DFT results

r²SCAN ΔSCF on r²SCAN+rVV10 geometries run on SiO₂(101) (α-cristobalite, single SiOH: 4.9 nm⁻²), C atom (in C9H27N3Sn; bonded to 3 H and C; one of 2 alike) of reacted Sn(iPr)(NMe2)3 (turned into C9H27N3Sn (with H2 from the slab, on O)), areal coverage of 0.61 per square nanometer (remark: its lab check passed, but had no case like this; other products may be lower) finished: core-level C 1s binding energy (from the vacuum level of the adsorbate-free surface, calibrated to one measured line) = 290.43 eV